Simulation summary

silicon in Fd-3m, interstitial K at the 90° Shockley partial, Burgers vector 1/6⟨112⟩, line along ⟨110⟩, glide plane (111), core structure: glide set, with the single-period reconstruction, one defect per 15.4 Å of line / r2SCAN meta-GGA (remark: not checked against measurements) / transition level above the bulk valence band (+1/-1, in the bulk): 0.56 eV
N3≡Ga• dangling bond near the SiO2/Al0.25Ga0.75N polar-face interfaces, 0.6 Å into the Al0.25Ga0.75N from interface 1, the metal face, (0001), of Al0.25Ga0.75N against SiO2, total charge 0, reaction: among the atoms of Ga-H + H2O, a step that breaks Ga-H, Ga-O and O-H and forms Al-O, Ga-O and H-H / r2SCAN meta-GGA (remark: one path at one site in one model; a more direct path may be much lower; may include a change elsewhere in the stack; not checked against measurements) / energy of the transition state relative to the neutral passivated site alone and H2O in the gas: -0.38 eV
V_O–F complex near the Si(001)/HfO2 interface, 6.5 Å into the amorphous HfO2 from interface 1, the upper (001) face of Si against HfO2 / HISS (remark: one site in one model; not checked against measurements) / binding energy (positive if bound) relative to a free F atom (charge +1 before and after): 6.84 eV / binding energy (positive if bound) relative to a free F atom (Fermi level at the CBM of Si): 6.84 eV
hydroxylated monoclinic HfO2(-111), with 2.3 terminal OH and 2.3 bridging OH per nm², reaction O-H* + SiH2Me2 → O-SiHMe2* + H2 (first ligand exchange), 1.31 nm² cell / r2SCAN+rVV10 (remark: not checked against measurements) / adsorption energy before reaction (negative if bound): -0.74 eV / reaction energy (from the separated reactants to the separated products, at the best site found): -1.47 eV